crystal	case	theory	remark	¹¹⁵In isotropic hyperfine coupling constant [MHz]	smallest-magnitude eigenvalue of the In-115 hyperfine matrix [MHz]	second-strongest principal hyperfine coupling to the indium-115 nucleus [MHz]	largest-magnitude principal value of the ¹¹⁵In hyperfine tensor [MHz]
amorphous InGaZnO4 of low density (4.75 g/cm³)	In atom (neighbours O at 2.06, 2.06, 2.07 and 2.09 Å; nearest metal Ga at 3.28 Å; 3.86 Å from the defect) at an O vacancy (charge +1; the missing O was bonded to 3 In; nearest metals In at 2.1 Å, In at 2.3 Å, In at 2.5 Å, Ga at 3.2 Å and Zn at 3.6 Å)	r2SCAN meta-GGA	not checked against measurements; a learned potential made the glass; it may ionize in a larger cell; this method's Ga and In couplings were 30 to 70% too small in two measured radicals; the isotropic part lacks core polarization; this form is never the stable one in HSE06	282	282	282	283